Relaxed structures from a DFT study of the reaction 2 N (adatoms) → N2(g) (desorption of a group V dimer) at two adatoms in neighbouring hollows (bare N and bare N) on clean GaN(0001) with N adatoms, strained by −1.5% in its plane

They can include metastable forms and reference structures, such as a clean host or a free molecule. Learned potentials proposed many of the starting structures, and made any amorphous part.

A slab (B3F9Ga48H9N51), relaxed in r2SCAN+rVV10 with the first 45 atoms held:
120
Lattice="10.84 0 0 -5.42 9.3877 0 0 0 27.5" pbc="T T F"
F 3.035 1.156 6
F 8.321 2.051 6
F -0.517 3.052 6
F -2.385 4.285 6
F 2.901 5.18 6
F 4.903 6.181 6
F 3.035 7.414 6
F -2.519 8.31 6
F -0.517 9.31 6
B 3.613 0 6.457
B -1.807 3.129 6.457
B 3.613 6.258 6.457
H 9.033 0 6.987
H 0.903 1.565 6.987
H 6.323 1.565 6.987
H 3.613 3.129 6.987
H 0.903 4.694 6.987
H 6.323 4.694 6.987
H -1.807 6.258 6.987
H -4.517 7.823 6.987
H 0.903 7.823 6.987
N 3.613 0 7.997
N 9.033 0 7.997
N 0.903 1.565 7.997
N 6.323 1.565 7.997
N -1.807 3.129 7.997
N 3.613 3.129 7.997
N 0.903 4.694 7.997
N 6.323 4.694 7.997
N -1.807 6.258 7.997
N 3.613 6.258 7.997
N -4.517 7.823 7.997
N 0.903 7.823 7.997
Ga 1.807 0 8.642
Ga 7.227 0 8.642
Ga -0.903 1.565 8.642
Ga 4.517 1.565 8.642
Ga 1.807 3.129 8.642
Ga 7.227 3.129 8.642
Ga -0.903 4.694 8.642
Ga 4.517 4.694 8.642
Ga -3.613 6.258 8.642
Ga 1.807 6.258 8.642
Ga -0.903 7.823 8.642
Ga 4.517 7.823 8.642
N 7.238 0.012 10.586
N 4.52 1.569 10.566
N 9.929 1.552 10.604
N 1.805 3.133 10.572
N 7.231 3.116 10.59
N -0.898 4.702 10.577
N 4.513 4.685 10.571
N -3.61 6.261 10.566
N 1.801 6.262 10.584
N -0.903 7.813 10.585
N 4.519 7.839 10.584
N -3.628 9.378 10.586
Ga 3.613 0.01 11.225
Ga 0.904 1.567 11.241
Ga -1.792 3.144 11.248
Ga 6.322 4.691 11.223
Ga 3.623 6.264 11.228
Ga 0.906 7.837 11.239
Ga 6.302 1.565 11.27
Ga 3.619 3.118 11.257
Ga 0.899 4.697 11.253
Ga -1.811 6.249 11.262
Ga 6.315 7.806 11.267
Ga 3.615 9.373 11.293
N 6.324 4.679 13.123
N 3.602 0.014 13.152
N 0.905 1.575 13.177
N 6.265 1.572 13.217
N 3.618 3.103 13.174
N -1.757 3.173 13.22
N 0.907 4.713 13.193
N -1.817 6.239 13.206
N 3.636 6.274 13.157
N 6.311 7.77 13.212
N 0.913 7.872 13.174
N 3.616 9.359 13.311
Ga -0.891 1.58 13.806
Ga 7.221 3.136 13.786
Ga 4.52 4.675 13.826
Ga 1.836 6.283 13.786
Ga -0.927 7.836 13.778
Ga -3.62 9.354 13.781
Ga 7.188 0.064 13.884
Ga 1.842 3.16 13.864
Ga 7.208 6.186 13.909
Ga 4.441 1.554 14.012
Ga -0.849 4.766 13.959
Ga 4.552 7.744 13.981
N 7.321 3.078 15.667
N 4.544 4.733 15.667
N 1.829 6.369 15.679
N -0.892 7.819 15.679
N -3.71 9.348 15.681
N 1.809 3.147 15.768
N 7.194 6.081 15.818
N -0.899 1.574 15.906
N 7.184 0.132 16.003
N 4.354 1.468 15.952
Ga 0.98 1.581 16.086
N -0.796 4.819 16.106
N 4.57 7.749 16.101
Ga 0.881 7.872 16.096
Ga -1.773 3.231 16.182
Ga 3.616 9.347 16.25
Ga 6.255 4.508 16.505
Ga 6.133 1.818 16.639
Ga 1.192 4.743 16.632
Ga 3.536 6.074 16.588
Ga -1.913 6.446 16.627
Ga -4.293 7.74 16.625
Ga -1.941 9.225 16.556
Ga 3.797 3.397 16.983
N 5.605 3.223 17.815
N 2.689 4.831 17.826
N -2.691 7.857 17.755

A slab (B3F9Ga48H9N51, net moment 2 μB), relaxed in r2SCAN+rVV10 with the first 45 atoms held:
120
Lattice="10.84 0 0 -5.42 9.3877 0 0 0 27.5" pbc="T T F"
F 3.035 1.156 6
F 8.321 2.051 6
F -0.517 3.052 6
F -2.385 4.285 6
F 2.901 5.18 6
F 4.903 6.181 6
F 3.035 7.414 6
F -2.519 8.31 6
F -0.517 9.31 6
B 3.613 0 6.457
B -1.807 3.129 6.457
B 3.613 6.258 6.457
H 9.033 0 6.987
H 0.903 1.565 6.987
H 6.323 1.565 6.987
H 3.613 3.129 6.987
H 0.903 4.694 6.987
H 6.323 4.694 6.987
H -1.807 6.258 6.987
H -4.517 7.823 6.987
H 0.903 7.823 6.987
N 3.613 0 7.997
N 9.033 0 7.997
N 0.903 1.565 7.997
N 6.323 1.565 7.997
N -1.807 3.129 7.997
N 3.613 3.129 7.997
N 0.903 4.694 7.997
N 6.323 4.694 7.997
N -1.807 6.258 7.997
N 3.613 6.258 7.997
N -4.517 7.823 7.997
N 0.903 7.823 7.997
Ga 1.807 0 8.642
Ga 7.227 0 8.642
Ga -0.903 1.565 8.642
Ga 4.517 1.565 8.642
Ga 1.807 3.129 8.642
Ga 7.227 3.129 8.642
Ga -0.903 4.694 8.642
Ga 4.517 4.694 8.642
Ga -3.613 6.258 8.642
Ga 1.807 6.258 8.642
Ga -0.903 7.823 8.642
Ga 4.517 7.823 8.642
N 1.795 0.005 10.585
N 7.233 0.007 10.579
N -0.906 1.569 10.59
N 4.523 1.576 10.578
N 1.81 3.136 10.581
N 7.224 3.121 10.584
N -0.9 4.695 10.58
N 4.514 4.684 10.589
N 1.806 6.249 10.586
N 7.222 6.251 10.57
N -0.9 7.816 10.579
N 4.52 7.829 10.573
Ga 3.617 0.008 11.218
Ga 6.321 4.679 11.249
Ga -1.808 6.249 11.244
Ga 3.623 6.267 11.243
Ga 0.913 7.82 11.233
Ga 6.317 7.818 11.245
Ga 0.897 1.577 11.251
Ga 6.316 1.569 11.268
Ga -1.812 3.141 11.261
Ga 3.616 3.121 11.271
Ga 0.892 4.694 11.266
Ga 3.627 9.384 11.255
N 3.618 0.01 13.155
N 0.891 1.598 13.198
N 6.305 1.56 13.217
N 3.617 3.105 13.227
N -1.819 3.162 13.218
N 0.879 4.695 13.218
N 6.315 4.66 13.178
N -1.817 6.248 13.172
N 3.639 6.285 13.192
N 0.927 7.819 13.164
N 6.322 7.81 13.176
N 3.646 9.376 13.196
Ga 7.257 0.009 13.814
Ga 9.902 1.585 13.846
Ga 4.511 4.703 13.839
Ga 1.834 6.242 13.827
Ga 7.213 6.23 13.829
Ga -0.907 7.82 13.769
Ga -3.613 9.385 13.778
Ga 4.508 1.523 13.947
Ga 7.219 3.113 13.906
Ga 1.814 3.162 13.867
Ga -0.927 4.728 13.962
Ga 4.556 7.83 13.954
N 1.78 0.054 15.687
N 7.171 6.163 15.731
N -0.852 7.825 15.678
N 9.888 1.614 15.814
N 4.47 4.695 15.76
N 1.848 6.232 15.786
N 1.878 9.377 15.757
N 7.2 3.064 15.866
N 1.812 3.183 15.892
N -0.953 4.797 15.943
N 4.628 7.844 15.945
N 4.477 1.463 15.955
Ga 0.873 1.589 16.108
Ga 0.936 7.817 16.081
Ga 3.652 3.12 16.444
Ga 6.272 4.645 16.363
Ga 9.057 0.016 16.624
Ga 6.352 1.46 16.629
Ga -1.828 3.176 16.642
Ga 3.633 6.28 16.595
Ga -1.924 6.436 16.569
Ga -4.307 7.812 16.567
Ga -1.91 9.201 16.57
Ga 0.875 4.756 16.655
N -2.709 7.831 17.713
N 4.582 3.494 18.402
N 5.565 4.101 18.37

A slab (B3F9Ga48H9N49), relaxed in r2SCAN+rVV10 with the first 45 atoms held:
118
Lattice="10.84 0 0 -5.42 9.3877 0 0 0 27.5" pbc="T T F"
F 3.035 1.156 6
F 8.321 2.051 6
F -0.517 3.052 6
F -2.385 4.285 6
F 2.901 5.18 6
F 4.903 6.181 6
F 3.035 7.414 6
F -2.519 8.31 6
F -0.517 9.31 6
B 3.613 0 6.457
B -1.807 3.129 6.457
B 3.613 6.258 6.457
H 9.033 0 6.987
H 0.903 1.565 6.987
H 6.323 1.565 6.987
H 3.613 3.129 6.987
H 0.903 4.694 6.987
H 6.323 4.694 6.987
H -1.807 6.258 6.987
H -4.517 7.823 6.987
H 0.903 7.823 6.987
N 3.613 0 7.997
N 9.033 0 7.997
N 0.903 1.565 7.997
N 6.323 1.565 7.997
N -1.807 3.129 7.997
N 3.613 3.129 7.997
N 0.903 4.694 7.997
N 6.323 4.694 7.997
N -1.807 6.258 7.997
N 3.613 6.258 7.997
N -4.517 7.823 7.997
N 0.903 7.823 7.997
Ga 1.807 0 8.642
Ga 7.227 0 8.642
Ga -0.903 1.565 8.642
Ga 4.517 1.565 8.642
Ga 1.807 3.129 8.642
Ga 7.227 3.129 8.642
Ga -0.903 4.694 8.642
Ga 4.517 4.694 8.642
Ga -3.613 6.258 8.642
Ga 1.807 6.258 8.642
Ga -0.903 7.823 8.642
Ga 4.517 7.823 8.642
N 1.797 0.006 10.578
N 7.233 0.006 10.579
N 4.523 1.575 10.576
N 9.931 1.562 10.589
N 1.809 3.138 10.58
N 7.221 3.122 10.59
N -0.897 4.694 10.576
N 4.512 4.686 10.587
N 1.806 6.254 10.59
N 7.224 6.25 10.573
N -0.891 7.816 10.581
N 4.514 7.829 10.576
Ga 3.618 0.006 11.216
Ga 0.896 1.577 11.244
Ga -1.8 6.249 11.238
Ga 6.315 7.823 11.232
Ga 6.315 1.561 11.267
Ga -1.806 3.139 11.252
Ga 3.616 3.122 11.267
Ga 0.893 4.699 11.268
Ga 6.313 4.681 11.25
Ga 3.621 6.263 11.251
Ga 0.919 7.825 11.25
Ga 3.62 9.382 11.268
N 3.618 0.004 13.147
N 0.889 1.595 13.181
N 6.301 1.55 13.215
N 3.615 3.104 13.216
N -1.805 3.16 13.208
N 0.877 4.707 13.217
N 6.299 4.668 13.191
N -1.801 6.247 13.167
N 3.637 6.272 13.206
N 0.941 7.833 13.192
N 6.319 7.821 13.156
N 3.634 9.373 13.216
Ga 1.808 0.002 13.77
Ga 9.909 1.58 13.848
Ga 7.229 3.101 13.849
Ga 1.833 6.245 13.849
Ga 7.226 6.255 13.782
Ga -0.9 7.825 13.776
Ga 7.256 0.026 13.875
Ga 1.81 3.16 13.856
Ga 4.48 4.684 13.869
Ga 4.495 1.526 13.95
Ga -0.922 4.724 13.971
Ga 4.559 7.821 13.952
N 1.776 0.052 15.678
N 7.198 6.197 15.689
N -0.837 7.818 15.684
N 9.891 1.599 15.817
N 7.213 3.072 15.816
N 1.801 3.186 15.825
N 1.863 6.243 15.814
N 7.287 0.035 15.86
N 4.456 1.454 15.919
N 4.455 4.658 15.855
N 4.641 7.821 15.922
N -0.955 4.781 15.969
Ga 0.883 1.598 16.1
Ga 6.294 4.657 16.108
Ga 0.948 7.829 16.107
Ga 6.28 1.549 16.649
Ga 3.597 3.067 16.648
Ga 9.002 3.147 16.635
Ga 0.902 4.731 16.635
Ga 3.649 6.285 16.648
Ga -1.909 6.436 16.569
Ga -4.306 7.822 16.559
Ga -1.911 9.204 16.558
Ga 3.677 9.375 16.646
N -2.709 7.824 17.702
